Computed values

## C12H12AlCl2N [#4]
r2SCAN+rVV10 results
enthalpy of formation: -0.21 eV per atom

## C21H14ClFO2 [P-1]
r2SCAN+rVV10 results
average C Bader charge: 0.10 e
average H Bader charge: 0.08 e
average O Bader charge: -1.20 e
average Cl Bader charge: -0.24 e
average F Bader charge: -0.68 e